WC run on MnFe2Ni3 (P2/m), (001) surface, 12.2 Å film (remark: doubtful: it includes the strain energy of another functional's geometry) finished: surface energy γ = 2.53 J m⁻²
LDA run on NaCl-type CdS, (110) face, 5.7 Å film (remark: doubtful: it includes the strain energy of another functional's geometry) finished: surface energy γ = 0.95 J m⁻²
MACE-MPA-0 (machine-learned potential) run on trigonal Be1 O2 Zn1 (#156), (11-20) face, 8.9 Å film finished: surface energy γ = 0.53 J m⁻²
MEAM (force field) run on omega-Ti, (0001) face, 13.2 Å film finished: surface energy γ = 2.18 J m⁻² [measured: Ti (phase not stated): mean surface energy = 1.69 J/m² (at melting point)]